DFT results

1. amorphous SiO2 with a surface Si-CH3 density of 4.1 nm⁻², etch step (*O)2Si(CH3)2 + H2O(g) → (*O)2Si(CH3)(OH) + CH4(g) (H2O replacing CH3), cleavage of the 1.85 Å bond of the Si initially coordinated by O at 1.64 and 1.65 Å and C at 1.84 and 1.85 Å, cell area 1.45 nm²: RPBE//r2SCAN+rVV10 (remark: not checked against measurements; a better way to the gas may need less; may include the release of crowding strain; one patch of a glass that a learned potential made; one site of one small amorphous model) desorption energy of the gas-phase product -0.19 eV